Simulation summary

1. 2H-MoTe₂ (P6₃/mmc), point defect H_Te: r2SCAN+rVV10 with HSE06 band edges (remark: this method missed its lab check) most positive stable charge state 1 e, lowest stable charge state q -1 e